Co at the Mo(110)/N-terminated wurtzite AlN(000-1) coincidence interface, interfacial solute density of one atom per 0.84 nm², 6:5 surface cells in coincidence at 19.5°, AlN side strained by 1.4% and -0.6% by DFT-r2SCAN (remark: not checked against measurements; an idealized interface, with no sites tried inside the AlN; includes a transfer of charge that parted faces wouldn't have) => solute segregation energy to the free AlN fracture surface relative to a substitutional site in bulk Mo (negative if bound) -1.78 eV
Ge solute at the Σ11 (113)/[1-10] symmetrical tilt grain boundary of bcc Mo, one impurity atom per 0.99 nm² by DFT-r2SCAN (remark: not checked against measurements) => segregation energy to the free surface, referenced to a substitutional solute in bulk Mo, most favourable site on either fracture surface (negative favours segregation) -2.24 eV